With DFT (r2SCAN), we obtain for the point defect Ni(C) in Si2CN4 (silicon carbodiimide nitride) in Aea2, #41 (remark: this charge state isn't settled) a shortest Ni–N bond length, q = +1 of 1.67 Å, a Ni off-site displacement, q = +1 of 1.14 Å, a shortest Ni–N bond length, q = 0 of 1.60 Å, a Ni off-site displacement, q = 0 of 0.60 Å, a shortest Ni–N bond length, q = -1 of 1.63 Å and a Ni off-site displacement, q = -1 of 0.49 Å.